First-principles data

compound & case & method & remark & energy relative to the wurtzite phase [meV per formula unit] \\
\hline
sphalerite-type GaN with Ca and Sn occupying 25% and 25% of the cation sublattice, respectively & fully relaxed Ga$_{24}$Ca$_{12}$Sn$_{12}$N$_{48}$ supercell, one special quasi-random structure & DFT (PBEsol) & not checked against measurements & 50.8 \\
layered hexagonal (held flat) AlN with Sb on 4.17% of the cation sites & stress-free, one quasi-random Al46Sb2N48 cell & DFT (PBEsol) & not checked against measurements & 231.4 \\
NaCl-type ZnS with Mg substituting 41.7% of the cations & fully relaxed Zn$_{28}$Mg$_{20}$S$_{48}$ supercell, one special quasi-random structure & DFT (PBEsol) & the same calculation in r2SCAN+rVV10 missed its lab check & 255.6 \\
sphalerite-type AlN with Ga and Gd occupying 8.33% and 8.33% of the cation sublattice, respectively & fully relaxed Al$_{40}$Ga$_{4}$Gd$_{4}$N$_{48}$ supercell, one special quasi-random structure & HSE06 on r2SCAN+rVV10 geometries & not checked against measurements & 53.4 \\
B+La co-substituted rocksalt AlN (cation-site fractions: 8.33% B, 8.33% La) & fully relaxed Al$_{40}$B$_{4}$La$_{4}$N$_{48}$ supercell, one special quasi-random structure & HSE06 on r2SCAN+rVV10 geometries & the same calculation in r2SCAN+rVV10 missed its lab check & 418.6 \\
iron-doped AlN, hexagonal BN-like polymorph with planarity enforced, 8.33% cation-site doping & fully relaxed Al$_{44}$Fe$_{4}$N$_{48}$ supercell, one special quasi-random structure & HSE06 on r2SCAN+rVV10 geometries & not checked against measurements & 207.1 \\
rock salt GaN with Zn on 25% of the cation sites and Sn on 25% of the cation sites & stress-free, one quasi-random Ga24Zn12Sn12N48 cell & DFT (PBEsol) & the same calculation in r2SCAN+rVV10 missed its lab check & 575.3 \\
zinc blende AlN with Sr on 12.5% of the cation sites and Ti on 12.5% of the cation sites & stress-free, one quasi-random Al36Sr6Ti6N48 cell & DFT (PBEsol) & not checked against measurements & 57.9 \\
Mg+Hf co-substituted rocksalt Al$_{0.75}$Sc$_{0.25}$N (cation-site fractions: 8.33% Mg, 8.33% Hf) & fully relaxed Al$_{28}$Sc$_{12}$Hf$_{4}$Mg$_{4}$N$_{48}$ supercell, one special quasi-random structure & r2SCAN+rVV10 & this method missed its lab check & 50.0 \\
cubic (B1) Al$_{0.67}$Sc$_{0.33}$N with 2.08% cation-site Si and 2.08% anion-site C substitution & fully relaxed Al$_{31}$Sc$_{16}$SiCN$_{47}$ supercell, one special quasi-random structure & HSE06 on r2SCAN+rVV10 geometries & the same calculation in r2SCAN+rVV10 missed its lab check & 135.5 \\
GaN in the flat-layer P6_3/mmc-type hexagonal structure (planarity imposed), with Zn on 12.5% and Sn on 12.5% of cation sites & fully relaxed Ga$_{36}$Zn$_{6}$Sn$_{6}$N$_{48}$ supercell, one special quasi-random structure & DFT (LDA) & not checked against measurements & 398.9 \\
zb-Zn$_{0.67}$Mg$_{0.33}$O:La with La on 4.17% of cation sites and compensating cation vacancies on 2.08% & fully relaxed Zn$_{29}$Mg$_{16}$La$_{2}$O$_{48}$ supercell, one special quasi-random structure & DFT (r2SCAN) & not checked against measurements & 40.2 \\
cerium-doped, cation-deficient Zn$_{0.67}$Mg$_{0.33}$O, hexagonal BN-like polymorph with planarity enforced, 2.08% dopant and 2.08% compensating vacancies on cation sites & fully relaxed Zn$_{30}$Mg$_{16}$CeO$_{48}$ supercell, one special quasi-random structure & r2SCAN+rVV10 & not checked against measurements & 47.4 \\
layered hexagonal (held flat) AlN with Be on 4.17% of the cation sites and Si on 4.17% of the cation sites & stress-free, one quasi-random Al44Be2Si2N48 cell & DFT (PBEsol) & not checked against measurements & 205.2 \\
rock salt AlN with Zn on 25% of the cation sites and Mo on 8.33% of the cation sites & stress-free, one quasi-random Al32Zn12Mo4N48 cell & DFT (LDA) & the same calculation in r2SCAN+rVV10 missed its lab check; an electronic state is unsure; a structure has almost no gap, so the k-mesh may be too coarse & 229.3 \\
AlN in the flat-layer P6_3/mmc-type hexagonal structure (planarity imposed), with Mg on 16.7% and Sn on 16.7% of cation sites & fully relaxed Al$_{32}$Mg$_{8}$Sn$_{8}$N$_{48}$ supercell, one special quasi-random structure & DFT (PBEsol) & not checked against measurements & 194.1 \\
sphalerite-type GaN with Be and Ti occupying 16.7% and 16.7% of the cation sublattice, respectively & fully relaxed Ga$_{32}$Be$_{8}$Ti$_{8}$N$_{48}$ supercell, one special quasi-random structure & r2SCAN+rVV10 & not checked against measurements & 6.1 \\
NaCl-type GaN with Cr substituting 4.17% of the cations & fully relaxed Ga$_{46}$Cr$_{2}$N$_{48}$ supercell, one special quasi-random structure & DFT (r2SCAN) & the same calculation in r2SCAN+rVV10 missed its lab check & 838.5 \\
zinc blende AlN with Sr on 4.17% of the cation sites and Zr on 4.17% of the cation sites & stress-free, one quasi-random Al44Sr2Zr2N48 cell & DFT (PBEsol) & not checked against measurements & 69.2 \\
sphalerite-type AlN with Li and Ti occupying 8.33% and 16.7% of the cation sublattice, respectively & fully relaxed Al$_{36}$Ti$_{8}$Li$_{4}$N$_{48}$ supercell, one special quasi-random structure & DFT (LDA) & not checked against measurements & 98.7 \\
planar-constrained layered hexagonal phase of AlN with 8.33% of the cations replaced by Si and 8.33% of the anions by C & fully relaxed Al$_{44}$Si$_{4}$C$_{4}$N$_{44}$ supercell, one special quasi-random structure & HSE06 on r2SCAN+rVV10 geometries & not checked against measurements & 270.3 \\
sphalerite-type ZnO with Li and B occupying 8.33% and 8.33% of the cation sublattice, respectively & fully relaxed Zn$_{40}$Li$_{4}$B$_{4}$O$_{48}$ supercell, one special quasi-random structure & HSE06 on r2SCAN+rVV10 geometries & not checked against measurements & -6.0 \\
zinc blende GaN with Be on 25% of the cation sites and Si on 25% of the cation sites & stress-free, one quasi-random Ga24Be12Si12N48 cell & r2SCAN+rVV10 & not checked against measurements & -15.2 \\
yttrium-doped, cation-deficient ZnO, hexagonal BN-like polymorph with planarity enforced, 4.17% dopant and 2.08% compensating vacancies on cation sites & fully relaxed Zn$_{45}$Y$_{2}$O$_{48}$ supercell, one special quasi-random structure & r2SCAN+rVV10 & not checked against measurements & 110.8 \\